First-principles data

At the RPBE on r²SCAN geometries level, a Rh-on-Ti substitution (Rh_Ti) in pentatitanium trisilicide (P63/mcm) (most stable of the symmetry-inequivalent sites, chemical-potential limits from the pure elements or the onset of spontaneous vacancies, other compounds neglected) (remark: not checked against measurements) shows a solution energy (Ti-rich, Rh from bulk Rh) of 0.01 eV and a solution energy (Si-rich, Rh from bulk Rh) of -1.19 eV.
At the B3LYP-D4/C-PCM level, the first transition state in the aqueous cleavage of the Si-Si bond of Si(OH)3-Si(SiH3)2GeH3 (a cluster model of SiGe) by F⁻ (3 further explicit waters, etchant at 1 mol/L, associative path; at this point: Si-F forms) shows a Si-Si distance (bond to the leaving group) of 2.337 Å, a magnitude of the imaginary frequency of 141 cm-1, a Si-F distance (forming bond) of 2.233 Å and an angle between the forming bond and the bond to the leaving group of 80 degrees.
At the r2SCAN level, DB_In (back bonds to 2 P + 1 O) near the Al2O3/InP interface on the In-terminated (001) face of InP (0.4 Å into the InP from interface 2, the lower cation-terminated (001) face of InP against Al2O3, total charge 0, reaction: In-H → H in one of that atom's back bonds) (remark: one path at one site in one model; the bonds that change differ from those named; the products have a lower arrangement; only H's modes are counted; not checked against measurements) shows a zero-point correction to the forward barrier (with hydrogen) of -0.047 eV, a zero-point correction to the forward barrier (with deuterium) of -0.033 eV, a zero-point correction to the reverse barrier (with hydrogen) of -0.094 eV, a zero-point correction to the reverse barrier (with deuterium) of -0.067 eV, a zero-point correction to the reaction energy (with hydrogen) of 0.048 eV and a zero-point correction to the reaction energy (with deuterium) of 0.034 eV.
According to G0W0@ωB97X-D3(BJ)//ωB97X-D3(BJ), gaseous GeF (name: fluorogermylidyne radical) (remark: not checked against measurements) has a binding energy of occupied level 7 (counted from the highest, with levels of like energy grouped) of 17.9 eV and a binding energy of occupied level 8 (counted from the highest, with levels of like energy grouped) of 35.6 eV.